rev-vdW-DF2//r2SCAN+rVV10 predicts that the etch step (*Ge)(*GeH)GeF2 + HF(g) + H2O(g) → (*GeH)GeF3 + *GeH + H2O(g) (HF breaking the Ge-Ge back bond, with H2O as the proton's relay; once the site has reacted with 1 HF) on Ge(110), with one H on each top Ge atom (1.36 nm² cell) (remark: not checked against measurements) has an E(slab with both reactants co-adsorbed) − E(slab) − ΣE(isolated molecules) of -0.95 eV and a reaction energy from separated reactants to separated products at the most favorable site found of -0.49 eV.